Simulation summary

1. RhBe (B2) system at a degree of Be richness of 0.7: VASP (PBEsol) dominant facet fraction 82.9 %, average work function 4.17 eV, surface stress (mean) -0.304 N/m
2. OsAl (B2) system at a degree of Al richness of 0.6: VASP (PBEsol) dominant facet fraction 75.8 %, average work function 3.17 eV, surface stress (mean) -1.53 N/m
3. TiC (B1) system at a degree of C richness of 0: our DFT code (PBE, five facets) dominant facet fraction 61.7 %, average work function 4.59 eV, surface stress (mean) 1.50 N/m